Computed values

According to r²SCAN, strontium rhodium arsenide (SrRh₄As₃) (No. 123) has a shear modulus of 49.4 GPa, a modulus of elasticity in tension of 129 GPa, a Poisson ratio of 0.30, a D_calc of 8.28 g/cm^3, a B of 99.1 GPa and an elastic anisotropy index Aᵁ of 1.1. According to r²SCAN, CLa₃O₂ (No. 70) has a minimum La–O interatomic distance of 2.58 angstrom and a minimum La–C interatomic distance of 2.61 angstrom. At the r²SCAN level, lanthanum gallium nitride (La₆Ga₂N) (No. 12) shows an electron count per formula unit in the interstitial region of 0.32. According to r²SCAN, barium cerium oxide (BaCeO₃) (No. 74) has a mean Bader charge on barium atoms of 1.57 e, a mean Bader charge on cerium atoms of 2.32 e and a mean Bader charge on oxygen atoms of -1.30 e. According to r²SCAN, palladium zinc sulfide (Pd₈Zn₂S) (No. 71) has an interband ε_2 at 3 eV of 12 and an interband ε_2 at 5 eV of 5.4. At the r²SCAN level, Ag₆ClF₅ (No. 12) shows an atomic volume of 15.4 Å³ per atom. According to r²SCAN+U, strontium titanium molybdenum oxide (Sr₂TiMoO₆) (No. 12) has a band-gap shift per unit pressure of -9.3 meV/GPa, a computed band gap volume deformation potential of 1.69 eV, a computed derivative of the smallest direct gap with respect to ln V of -0.61 eV, a logarithmic derivative of the magnetic moment with respect to volume of 0.30 and a B of 181 GPa. According to r²SCAN, BCCoPu (No. 129) has an atomic volume of 11.8 Å³ per atom.